Formula, System, Functional, Remark, Result
2H-WSe2 (P63/mmc) with P on 1% of the Se sites (3.2×10²⁰ cm⁻³), "bulk layered crystal, periodic array of neutral dopants, at the undoped r2SCAN+rVV10 lattice, no spin-orbit coupling", r²SCAN on r²SCAN+rVV10 geometries, the same calculation in HSE06 missed its lab check, "theoretical hole-induced band gap change in the pristine host (jellium model, equal carrier density) 0.005 eV"
MgZnO2 (Pmc21) with 6.25% of the Zn sites occupied by Si (1.3×10²¹ cm⁻³), "chemically ordered alloy, periodic neutral impurities, r2SCAN lattice of the undoped host, spin-orbit coupling neglected", r2SCAN meta-GGA, the same calculation in HSE06 missed its lab check, theoretical band gap change of the undoped host at the same electron concentration in a jellium background -0.061 eV; absorption-edge blueshift for the pristine host with as many added electrons and a uniform compensating background 1.540 eV; Drude effective mass of the pure host with as many conduction electrons on a homogeneous positive background 0.599 m₀; unscreened plasma energy ħω_p of the undoped host at the same electron density in jellium 2.47 eV
BAs (F-43m) at 3.12% Ge occupancy of the As site (1.1×10²¹ Ge atoms per cm³), "periodic dopants in the neutral charge state, lattice vectors of the r2SCAN-relaxed undoped host, spin-orbit effects omitted", LAK on r²SCAN geometries, the same calculation in HSE06 missed its lab check, "theoretical hole-induced band gap change in the pristine host (jellium model, equal carrier density) 0.018 eV; hole effective mass from the plasma frequency (undoped host in jellium, same p) 0.358 m₀; unscreened Drude plasma frequency of the pure host with equivalent jellium-compensated hole doping 2.10 eV"
GaAlAs2 (P-4m2) doped with cadmium to 6.8×10²⁰ cm⁻³ (6.25% of the aluminum sites), "chemically ordered alloy, periodic neutral impurities, r2SCAN lattice of the undoped host, spin-orbit coupling neglected", TASK on r²SCAN geometries, the same calculation in HSE06 missed its lab check, "theoretical hole-induced band gap change in the pristine host (jellium model, equal carrier density) 0.015 eV; hole effective mass from the plasma frequency (undoped host in jellium, same p) 0.481 m₀; unscreened Drude plasma frequency of the pure host with equivalent jellium-compensated hole doping 1.40 eV"
SiGe (F-43m) with Mg on 3.12% of the Si sites (7.3×10²⁰ cm⁻³), "ordered alloy, periodic array of neutral dopants, at the undoped r2SCAN lattice, no spin-orbit coupling", TASK on r²SCAN geometries, the same calculation in HSE06 missed its lab check, "theoretical hole-induced band gap change in the pristine host (jellium model, equal carrier density) 0.035 eV; hole effective mass from the plasma frequency (undoped host in jellium, same p) 0.323 m₀; unscreened Drude plasma frequency of the pure host with equivalent jellium-compensated hole doping 2.50 eV"
"Ce:MgZnO2 (Pmc2₁) at [Ce] = 6.6×10²⁰ cm⁻³, i.e. 3.12% of the Mg sites", "chemically ordered alloy, periodic neutral impurities, r2SCAN lattice of the undoped host, spin-orbit coupling neglected", LAK on r²SCAN geometries, the same calculation in HSE06 missed its lab check, theoretical band gap change of the undoped host at the same electron concentration in a jellium background -0.004 eV; absorption-edge blueshift for the pristine host with as many added electrons and a uniform compensating background 0.742 eV; Drude effective mass of the pure host with as many conduction electrons on a homogeneous positive background 0.440 m₀; unscreened plasma energy ħω_p of the undoped host at the same electron density in jellium 1.44 eV
"S-doped GaSb (F-43m, 2.7×10²⁰ cm⁻³, 1.56% of Sb sites substituted)", "periodic dopant array, charge state q = 0, cell fixed to the undoped r2SCAN+rVV10 lattice, no SOC", LAK on r²SCAN geometries, the same calculation in HSE06 missed its lab check, theoretical band gap change of the undoped host at the same electron concentration in a jellium background -0.003 eV
"Ge-substituted ZnO (P63mc, Zn-site dopant fraction 2.78%, dopant concentration 1.2×10²¹ cm⁻³)", "neutral dopants in a periodic supercell, lattice constants fixed at the undoped r2SCAN values, 3m site symmetry, without SOC", HSE06 on r²SCAN geometries, "this method missed its lab check; another form is close in energy, and other methods may prefer it", theoretical band gap change of the undoped host at the same electron concentration in a jellium background -0.243 eV; absorption-edge blueshift for the pristine host with as many added electrons and a uniform compensating background 1.733 eV; Drude effective mass of the pure host with as many conduction electrons on a homogeneous positive background 0.514 m₀; unscreened plasma energy ħω_p of the undoped host at the same electron density in jellium 2.51 eV
heavily Pb-doped In2O3 (Ia-3) with 1.56% substitution on the In sublattice (4.8×10²⁰ cm⁻³), "charge-neutral periodic doping, site bonded to 6 oxygen atoms, cell fixed to the undoped r2SCAN lattice, dopant site symmetry 2, no spin-orbit interaction", r2SCAN meta-GGA, "the same calculation in HSE06 missed its lab check; another form is close in energy, and other methods may prefer it", theoretical band gap change of the undoped host at the same electron concentration in a jellium background -0.009 eV; absorption-edge blueshift for the pristine host with as many added electrons and a uniform compensating background 0.846 eV; Drude effective mass of the pure host with as many conduction electrons on a homogeneous positive background 0.329 m₀; unscreened plasma energy ħω_p of the undoped host at the same electron density in jellium 1.41 eV
I-doped wurtzite CdSe (P6₃mc) with I on 1.39% of the Se sites (2.4×10²⁰ cm⁻³), "periodic dopant array, charge state q = 0, cell fixed to the undoped r2SCAN+rVV10 lattice, no SOC", TASK on r²SCAN geometries, the same calculation in HSE06 missed its lab check, theoretical band gap change of the undoped host at the same electron concentration in a jellium background -0.020 eV; absorption-edge blueshift for the pristine host with as many added electrons and a uniform compensating background 0.759 eV; Drude effective mass of the pure host with as many conduction electrons on a homogeneous positive background 0.274 m₀; unscreened plasma energy ħω_p of the undoped host at the same electron density in jellium 1.11 eV
ZnSe (F-43m) with Al on 3.12% of the Zn sites (6.9×10²⁰ cm⁻³), "periodic array of neutral dopants, at the undoped r2SCAN lattice, no spin-orbit coupling", r2SCAN meta-GGA, the same calculation in HSE06 missed its lab check, theoretical band gap change of the undoped host at the same electron concentration in a jellium background -0.016 eV